DFT (PBEsol) gives PdSn₂ [#225] a bulk modulus of 93 GPa. r²SCAN+rVV10 predicts that BiZn7O3F13 [P21/m] has a bulk modulus of 121 GPa.